crystal & symmetry & case & functional & result \\
\hline
HfNiGe & F-43m & neutral Ni interstitial, 24-atom cell & LDA & computed HOMO-LUMO gap 0.000 eV \\
Pt2CuZn & No. 166 & - & MACE-MPA-0 (machine-learned potential) & shear modulus (VRH average) 58.07 GPa; Young's modulus E in the Hill approximation 157.4 GPa; C11 266.6 GPa; C12 127.4 GPa; C13 140.1 GPa; C33 290.1 GPa \\
Fe2PtNi4 (0 1 0) & No. 8 & 6.4 Å film & HSE06 & E_vac − E_F 4.18 eV \\
Cd4Au4InSn3 & No. 215 & - & PET-OMat-S (machine-learned potential) & shear modulus (VRH average) 11.18 GPa; Young's modulus E in the Hill approximation 31.67 GPa; maximum zone-centre phonon frequency ω_max of the modelled cell 138.3 1/cm; excess enthalpy over a mechanical mixture of F-43m CdAuSn and F-43m CdAuIn -0.119 meV per atom; Hill-averaged Poisson ratio 0.417; polycrystalline longitudinal sound velocity 2.828 km/s \\